Computed values

## WTi$_{3}$Si$_{3}$Ge in Pm, (001) plane strained biaxially by +1.2%
RPBE+SOC results
density of states within about 0.2 eV of the Fermi level: 0.571 states/eV per atom

## Ga$_{2}$AlInAsBi$_{3}$ in Cm, -1% [010] uniaxial strain
r²SCAN results
remark: doubtful
density of states within about 0.2 eV of the Fermi level: 0.040 states/eV per atom

## Sn$_{3}$C$_{2}$ in Imm2
LDA results
density of states within about 0.2 eV of the Fermi level: 0.430 states/eV per atom

## cubic Laves phase Be$_{2}$Ta, 9 GPa
rSCAN results
density of states within about 0.2 eV of the Fermi level: 0.545 states/eV per atom

## ReSSe in P-6m2
PBE+D3(BJ) results
density of states within about 0.2 eV of the Fermi level: 0.826 states/eV per atom
shear modulus (Hill average): 29.84 GPa
Young's modulus (Hill average): 70.33 GPa
elastic constant C11: 82.02 GPa
elastic constant C12: -5.67 GPa
elastic constant C13: 26.86 GPa

## CsRbAgAuCl6 in F-43m
TPSS results
density of states within about 0.2 eV of the Fermi level: 0.246 states/eV per atom

## Nb$_{2}$MnSi$_{6}$ in C222
GGA-PBE results
density of states within about 0.2 eV of the Fermi level: 0.271 states/eV per atom
spin polarisation near the Fermi level: -49.59 %
largest spin moment on one atom: 0.948 μB

## Nb3Ag in Pm-3m, on the lattice of Zr3Ag
GGA-PBE results
density of states within about 0.2 eV of the Fermi level: 1.670 states/eV per atom
mean Fermi velocity: 2.923 10⁵ m/s

## W7Mo in C2/m
LDA results
density of states within about 0.2 eV of the Fermi level: 0.510 states/eV per atom

## TiTe$_{2}$ (titanium ditelluride), atomically thin sheet
GGA-PBEsol results
density of states within about 0.2 eV of the Fermi level: 0.485 states/eV per atom

## HfWTi$_{2}$C$_{4}$ in C2/m
r²SCAN results
density of states within about 0.2 eV of the Fermi level: 0.284 states/eV per atom

## rock-salt hafnium carbide in Fm-3m
AM05 results
density of states within about 0.2 eV of the Fermi level: 0.145 states/eV per atom